Crystal & Space group & Case & Theory & Surface energy per unit area [J/m2] \\
\hline
AgMg2InSe4 & Pmn21 & (120) surface & r2SCAN+rVV10 & 0.52 \\
Co$_{3}$Ge$_{5}$Si (010) & C2/m & - & DFT (r2SCAN) & 1.01 \\
Y3Pt2Ga9 & Immm & (011) surface & DFT (r2SCAN) & 1.11 \\
Pd$_{4}$Ge (1$\bar{1}$1) & P$\bar{1}$ & - & RPBE & 0.92 \\
Nb$_{2}$B$_{5}$ (001) & C2/c & - & DFT (r2SCAN) & 1.43 \\
Ta$_{5}$Nb$_{2}$ (107) & I4/mmm & - & DFT (r2SCAN) & 2.48 \\
La$_{2}$Zn$_{5}$Al (113) & Amm2 & - & DFT (PBEsol) & 1.19 \\
PbCl2-type zirconium diantimonide (101) & - & - & DFT (r2SCAN) & 0.83 \\